DFT results

We ran DFT-r2SCAN on a Sn-for-Al substitution in YPt2Al3 (No. 164) (sublattice concentration 1/27) and found that its substitution energy E_sub is 1.1 eV.
We ran DFT-r2SCAN on Au substituting for Pt (site 2 of 2) in Pt2Cu4Al9 (R3) (1 in 4) and found that its substitution energy E_sub is 2.1 eV.
We ran MS-PBEl on an Ir-for-Zn substitution in stannite Cu2ZnSiTe4 (No. 121) (sublattice concentration 1/4) (remark: doubtful: it includes the strain energy of another functional's geometry) and found that its substitution energy E_sub is 2.1 eV.
We ran rVV10 on a P-for-Se substitution (site 3 of 4) in Hf3TiSe4Te4 (No. 156) (sublattice concentration 1/12) and found that its substitution energy E_sub is 1.2 eV.
We ran DFT-HSE06 on a Ru-for-Ir substitution (13-fold site) in Ti2Ir6B (No. 123) (sublattice concentration 1/24) (remark: doubtful: it includes the strain energy of another functional's geometry) and found that its substitution energy E_sub is 0.1 eV.
When Hf substituting for Ca (16-fold site) in Ca3Au2Ga7 (C2/m) (1 in 9) is calculated with SevenNet-0 (machine-learned potential), the substitution energy E_sub is 0.9 eV.
We ran PBEsol+D3(BJ) on a Ba-for-Cs substitution in CsMg2Zn2As3 (No. 115) (sublattice concentration 1/4) (remark: doubtful: it includes the strain energy of another functional's geometry) and found that its substitution energy E_sub is -0.5 eV.
We ran DFT-HSE06 on an Au-for-Cd substitution in CdHg3S4 (No. 31) (sublattice concentration 1/4) (remark: doubtful: it includes the strain energy of another functional's geometry) and found that its substitution energy E_sub is 2.8 eV.
When Hg substituting for Zn (site 5 of 5) in CdZn5Se4Te2 (Cm) (1 in 15) is calculated with DFT-HSE06 (remark: doubtful: it includes the strain energy of another functional's geometry), the substitution energy E_sub is 1.0 eV.
We ran DFT-HSE06 on a Hf-for-Lu substitution in LuPtAl (No. 62) (sublattice concentration 1/8) and found that its substitution energy E_sub is 0.6 eV.
We ran DFT-PBEsol on a Te-for-Ni substitution (site 2 of 2) in trilayer nickelate La4Ni3O8 (sublattice concentration 1/6) (remark: doubtful) and found that its substitution energy E_sub is 1.5 eV.
When a La-for-Ba substitution in BaCd2 (No. 74) (sublattice concentration 1/8) is calculated with DFT-HSE06, the substitution energy E_sub is 0.0 eV.
When a Mn-for-Ni substitution in BaNi2Cu3 (No. 63) (sublattice concentration 1/8) is calculated with DFT-r2SCAN, the substitution energy E_sub is -0.2 eV.
We ran r2SCAN+rVV10 on a Te-for-S substitution (site 5 of 6) in Cd3HgZn2S6 (No. 156) (sublattice concentration 1/18) and found that its substitution energy E_sub is 0.6 eV.
We ran PET-OMat-S (machine-learned potential) on an Al-for-In substitution in chalcopyrite AgInSe2 (sublattice concentration 1/8) and found that its substitution energy E_sub is -0.7 eV.
When a Ti-for-Ba substitution in B8 BaO (sublattice concentration 1/18) is calculated with DFT-PBEsol, the substitution energy E_sub is 1.9 eV.
When a Se-for-S substitution (site 1 of 6) in Sb2S3 (No. 2) (sublattice concentration 1/24) is calculated with TM (remark: doubtful: it includes the strain energy of another functional's geometry), the substitution energy E_sub is 0.2 eV.
When a Zn-for-In substitution (next to 4 As) in In2PAs (No. 31) (sublattice concentration 1/16) is calculated with DFT-PBEsol (remark: doubtful), the substitution energy E_sub is 0.5 eV.
We ran MACE-MPA-0 (machine-learned potential) on a Sb-for-Ge substitution (site 2 of 6) in Sn3Ge6Si (No. 8) (sublattice concentration 1/18) and found that its substitution energy E_sub is 0.3 eV.
When a Hg-for-Cu substitution in AgCu2PS4 (No. 121) (sublattice concentration 1/8) is calculated with MACE-MPA-0+D3(BJ) (machine-learned potential), the substitution energy E_sub is 0.9 eV.
When a Rb-for-Ba substitution in BaPtAuAs2 (No. 67) (sublattice concentration 1/6) is calculated with MACE-MPA-0 (machine-learned potential), the substitution energy E_sub is 2.1 eV.
We ran DFT-PBEsol on a N-for-O substitution (site 2 of 2) in LiLa2AuO2Te2 (No. 115) (sublattice concentration 1/8) and found that its substitution energy E_sub is 4.3 eV.
We ran PET-OMat-S (machine-learned potential) on a Sn-for-Al substitution (site 2 of 3) in Ti2Cu3Al3 (No. 47) (sublattice concentration 1/12) and found that its substitution energy E_sub is 0.1 eV.
When a Li-for-Mg substitution in Mg4Co (No. 87) (sublattice concentration 1/20) is calculated with PET-MAD-S 1.6 (machine-learned potential), the substitution energy E_sub is 0.2 eV.
We ran DFT-PBEsol on a Pb-for-In substitution (site 2 of 2) in TlInBr3 (No. 146) (sublattice concentration 1/6) and found that its substitution energy E_sub is 0.1 eV.
When P substituting for S (site 1 of 6) in HfZrTiS6 (P3m1) (1 in 24) is calculated with r2SCAN+D3(BJ), the substitution energy E_sub is 3.0 eV.
When a Zr-for-Cr substitution (12-fold site) in Cr23C6 (No. 225) (sublattice concentration 1/23) is calculated with DFT-PBEsol, the substitution energy E_sub is 0.9 eV.
When Zn substituting for Co in La3Co2Sn7 (P2/m) (1 in 4) is calculated with DFT-r2SCAN, the substitution energy E_sub is 0.1 eV.
We ran DFT-r2SCAN on Sn substituting for Sb in Cs2Ba3Cu2Sb2S10 (P-1) (1 in 4) and found that its substitution energy E_sub is 0.3 eV.
When a Ge-for-Ga substitution (8-fold site) in SrLaGa2 (No. 2) (sublattice concentration 1/16) is calculated with PET-MAD-S 1.6 (machine-learned potential), the substitution energy E_sub is -0.5 eV.
When a C-for-N substitution (next to 3 Nb and 3 Zr) in HfZrNb2N4 (No. 187) (sublattice concentration 1/16) is calculated with DFT-PBEsol, the substitution energy E_sub is 1.6 eV.
When Sb substituting for Co in V3Co (Pm-3n) (1 in 8) is calculated with DFT-r2SCAN, the substitution energy E_sub is 0.8 eV.